* Fe2 O9 Ru1 Sr3 in P-3m1, No. 164: r2SCAN+U real part of the dielectric function at 633 nm 8.1, Im(ε) at 633 nm 2.0
* Ag1 Br9 Mn2 Rb3 in P-3m1, No. 164: r2SCAN+U+rVV10 plasma energy ħω_p 1.56 eV, root-mean-square Fermi velocity 4.49 ×10⁵ m/s, electrical resistivity times electron MFP 96.8 ×10⁻¹⁶ Ω m², ωp,min 1.54 eV, maximum Drude plasma frequency 1.57 eV, ρ0λ along the best axis 95.4 ×10⁻¹⁶ Ω m²